We ran rev-vdW-DF2 on r²SCAN+rVV10 geometries on one HF molecule on free-standing monolayer h-BN with a ten-atom hole (two fused rings) whose 8 rim atoms each carry one H (the relaxed defect's two sides differ, and one is called the upper) (remark: r2SCAN+rVV10 missed its lab check on the few such cases measured; partly strain, at r2SCAN+rVV10's lattice constant; only a gas that has settled in a well meets a barrier) and found that its energy of the penetration transition state with respect to the free gas is -0.24 eV.
When H$_{2}$O/graphene (one molecule, free-standing sheet, one C6 ring missing, 6 rim C replaced by O) is calculated with HSE06-D3(BJ) on r²SCAN+rVV10 geometries (remark: r2SCAN+rVV10 missed its lab check on the few such cases measured; partly strain, at r2SCAN+rVV10's lattice constant; only a gas that has settled in a well meets a barrier), the energy of the penetration transition state with respect to the free gas is -0.005 eV.